DFT results

compound; symmetry; case; method; result
CeOTe; -; two-dimensional crystal; PBEsol; "mean NN distance 2.581 angstrom; thickness between the outermost atoms 12.81 angstrom; a-axis length 3.884 angstrom; average Te-site bond length (3 nearest neighbors) 3.107 angstrom"
Pb₂OS; P4̄m2, #115; lattice parameters set to Sn₂OS values; rev-vdW-DF2; "mean NN distance 2.565 angstrom; average Pb-site bond length (4 nearest neighbors) 2.565 angstrom"
Fe7Co; Im-3m; -3% uniaxial strain along [110], other dimensions held; PBE; "mean NN distance 2.411 angstrom; min. Fe–1NN distance 2.411 angstrom; largest Fe–ligand distance in the first coordination shell 2.460 angstrom"
Sb₃AlB₂P₆; Cm, #8; lattice parameters set to Ga₃AlB₂P₆ values; PBE; "mean NN distance 2.183 angstrom; average Sb-site bond length (4 nearest neighbors) 2.661 angstrom"
Al₄PAsSb₂; Cm, #8; +2% equibiaxial strain in (100), other strain components zero; PBEsol; "mean NN distance 2.500 angstrom; min. As–1NN distance 2.478 angstrom; largest As–ligand distance in the first coordination shell 2.593 angstrom"
Ag4Cu3Al; Pmm2; +3% biaxial strain in the (100) plane, other dimensions held; r2SCAN; "mean NN distance 2.688 angstrom; min. Ag–1NN distance 2.720 angstrom; largest Ag–ligand distance in the first coordination shell 2.933 angstrom"
HfZrNb₂N₄; P2/m, #10; lattice parameters set to HfTiNb₂N₄ values; PBEsol; "mean NN distance 2.176 angstrom; average Zr-site bond length (6 nearest neighbors) 2.201 angstrom"
GaSe; -; sheet, on the lattice of GaS; PBEsol; "mean NN distance 2.428 angstrom; thickness between the outermost atoms 4.955 angstrom; average Se-site bond length (3 nearest neighbors) 2.428 angstrom"
MnBi₂Se₄; C2/m, #12; -1.5% equibiaxial strain in (001), other strain components zero; PBEsol; "mean NN distance 2.671 angstrom; min. Mn–1NN distance 2.527 angstrom; largest Mn–ligand distance in the first coordination shell 2.685 angstrom"
Fe₃Ni₅Zn₂; P4/mmm, #123; sheared by +6.75% between the [100] and [001] axes; PBE; "mean NN distance 2.458 angstrom; min. Zn–1NN distance 2.486 angstrom; largest Zn–ligand distance in the first coordination shell 2.624 angstrom"
Sb2Te3; -; sheet, +3% biaxial strain in its plane; PBEsol; "mean NN distance 3.041 angstrom; thickness between the outermost atoms 7.122 angstrom; min. Sb–1NN distance 3.011 angstrom; largest Sb–ligand distance in the first coordination shell 3.161 angstrom"
In2TeSe; -; sheet, -1% biaxial strain in its plane; r2SCAN; "mean NN distance 2.729 angstrom; thickness between the outermost atoms 3.873 angstrom; min. Te–1NN distance 2.832 angstrom; largest Te–ligand distance in the first coordination shell 2.908 angstrom"